Calculated properties

SevenNet-l3i5 (machine-learned potential) gives Ti2CuAg3 [P-6m2] (+1.5% biaxial strain in the (11-20) plane) an elastic strain energy of 3.109 meV per atom and a mean in-plane stress σ∥ (positive = tensile) of 1.942 GPa.
HSE06 predicts that Cu3AsTe2Se2 [C2] (+3% uniaxial strain along [001], other dimensions held) has an elastic strain energy of 5.061 meV per atom and an applied uniaxial stress (σ > 0 for tension) of 2.211 GPa.
PBEsol gives C1 Si7 [Pmm2] (-0.8% axial strain in the [100] direction) an elastic strain energy of 0.598 meV per atom and an applied uniaxial stress (σ > 0 for tension) of -1.372 GPa.
GFN1-xTB (tight binding) gives GaAl2P3 [Imm2] (+2% biaxial strain in the (001) plane) an elastic strain energy of 5.349 meV per atom and a mean in-plane stress σ∥ (positive = tensile) of 1.930 GPa.
r2SCAN predicts that 3R-YCuO2 (+2% (11-20) biaxial strain, out-of-plane dimension fixed) has an elastic strain energy of 12.14 meV per atom and a mean in-plane stress σ∥ (positive = tensile) of 6.081 GPa.
vdW-DF2 predicts that antiperovskite Sr3PbO (-2% biaxial strain parallel to (110)) has an elastic strain energy of 7.445 meV per atom and a mean in-plane stress σ∥ (positive = tensile) of -2.040 GPa.
MACE-MPA-0 (machine-learned potential) predicts that rutile GeO2 ([001]–[100] shear strain: +4.5%) has an elastic strain energy of 8.474 meV per atom and a shear component of the stress tensor of 6.169 GPa.
r²SCAN+D3(BJ) gives kesterite Cu2ZnSnSe4 (-1% axial strain in the [001] direction) an elastic strain energy of 0.318 meV per atom and an applied uniaxial stress (σ > 0 for tension) of -0.445 GPa.
rev-vdW-DF2 predicts that Al1 Si1 Te1 [R-3m] ([1-100]–[0001] shear strain: +1.5%) has an elastic strain energy of 0.256 meV per atom and a shear component of the stress tensor of 0.207 GPa.
LDA predicts that P1 Pd1 Y1 [P63/mmc] (+2% biaxial strain parallel to (0001)) has an elastic strain energy of 11.81 meV per atom and a mean in-plane stress σ∥ (positive = tensile) of 5.433 GPa.
PBEsol gives ordered BeSn0.5Si0.5As2 [I-4] (+1.6% biaxial strain parallel to (110)) an elastic strain energy of 5.242 meV per atom and a mean in-plane stress σ∥ (positive = tensile) of 2.537 GPa.
PET-MAD-S 1.6 (machine-learned potential) predicts that O8 Sc1 V2 Y1 [I-4] (-1.5% biaxial strain parallel to (001)) has an elastic strain energy of 4.772 meV per atom and a mean in-plane stress σ∥ (positive = tensile) of -4.676 GPa.
BEEF-vdW predicts that BaCF [C2/m] (+2.4% biaxial strain in the (001) plane) has an elastic strain energy of 4.708 meV per atom and a mean in-plane stress σ∥ (positive = tensile) of 1.457 GPa.
r2SCAN predicts that ordered Sc0.75Al0.25N [Pm-3m] (-2.25% axial strain in the [001] direction) has an elastic strain energy of 6.949 meV per atom and an applied uniaxial stress (σ > 0 for tension) of -9.211 GPa.
r2SCAN gives As1 Cd1 N1 Th1 [R-3m] (+1.5% axial strain along [11-20] at fixed cross-section) an elastic strain energy of 2.318 meV per atom and an applied uniaxial stress (σ > 0 for tension) of 2.326 GPa.
LDA predicts that Al1 B1 N2 [Cm] (-0.5% biaxial strain parallel to (100)) has an elastic strain energy of 0.771 meV per atom and a mean in-plane stress σ∥ (positive = tensile) of -2.787 GPa.
r2SCAN gives Ba2 Bi1 Nb1 O6 [R-3] (+1% biaxial strain parallel to (0001)) an elastic strain energy of 2.270 meV per atom and a mean in-plane stress σ∥ (positive = tensile) of 2.307 GPa.
r2SCAN gives Cd2 In2 S8 Zn3 [F222] (-2.4% biaxial strain parallel to (001)) an elastic strain energy of 6.045 meV per atom and a mean in-plane stress σ∥ (positive = tensile) of -1.795 GPa.
PBEsol predicts that geikielite (MgTiO3) (-2.4% axial strain in the [1-100] direction) has an elastic strain energy of 4.756 meV per atom and an applied uniaxial stress (σ > 0 for tension) of -6.223 GPa.
PBEsol gives As3 B2 Ga4 Sb3 [P3m1] (+1.5% (0001) biaxial strain, out-of-plane dimension fixed) an elastic strain energy of 4.613 meV per atom and a mean in-plane stress σ∥ (positive = tensile) of 2.143 GPa.
PET-MAD-S 1.6 (machine-learned potential) predicts that Ba4 O1 P2 [Cmce] (-0.5% biaxial strain parallel to (001)) has an elastic strain energy of 0.276 meV per atom and a mean in-plane stress σ∥ (positive = tensile) of -0.290 GPa.
r2SCAN gives Cs2 F4 O2 Os1 [C2/m] (+1.2% axial strain in the [001] direction) an elastic strain energy of 0.194 meV per atom and an applied uniaxial stress (σ > 0 for tension) of 0.270 GPa.
PBEsol predicts that Li3 Se2 Ta1 Te2 [Cmm2] (+1.5% axial strain along [010] at fixed cross-section) has an elastic strain energy of 0.378 meV per atom and an applied uniaxial stress (σ > 0 for tension) of 0.250 GPa.
SevenNet-l3i5 (machine-learned potential) predicts that Co1 Ga1 Mn2 [F-43m] (+3.6% biaxial strain parallel to (001)) has an elastic strain energy of 6.984 meV per atom and a mean in-plane stress σ∥ (positive = tensile) of 2.521 GPa.
mBEEF predicts that YAlF6 [Fm-3m] (+1.5% biaxial strain in the (001) plane) has an elastic strain energy of 5.241 meV per atom and a mean in-plane stress σ∥ (positive = tensile) of 3.737 GPa.
rigid-ion Morse (force field) predicts that Ge1 O3 Zn1 [Amm2] (+2.4% axial strain in the [010] direction) has an elastic strain energy of 4.867 meV per atom and an applied uniaxial stress (σ > 0 for tension) of 4.673 GPa.
PET-MAD-S 1.6 (machine-learned potential) gives Ba1 F1 Ni1 P1 [P4/nmm] (+1.6% biaxial strain parallel to (001)) an elastic strain energy of 3.063 meV per atom and a mean in-plane stress σ∥ (positive = tensile) of 1.613 GPa.
LDA gives ordered In0.5Ga0.5As [Cm] (+0.75% biaxial strain parallel to (001)) an elastic strain energy of 0.969 meV per atom and a mean in-plane stress σ∥ (positive = tensile) of 0.825 GPa.
PET-OMat-S (machine-learned potential) gives Co1 In2 Ni1 Sb2 [R3m] (-0.5% biaxial strain parallel to (10-10)) an elastic strain energy of 0.444 meV per atom and a mean in-plane stress σ∥ (positive = tensile) of -0.697 GPa.
LDA predicts that ordered Cd0.5Zn0.5Te [Pmm2] (+1% biaxial strain parallel to (001)) has an elastic strain energy of 1.000 meV per atom and a mean in-plane stress σ∥ (positive = tensile) of 0.535 GPa.
r²SCAN+D3(BJ) predicts that Al1 C1 Cl4 Cu1 O1 [P-1] (-1% axial strain in the [100] direction) has an elastic strain energy of 0.102 meV per atom and an applied uniaxial stress (σ > 0 for tension) of -0.186 GPa.
r2SCAN predicts that Au3Cu [Pm-3m] (+2.4% shear strain between [110] and [001]) has an elastic strain energy of 0.777 meV per atom and a shear component of the stress tensor of 0.738 GPa.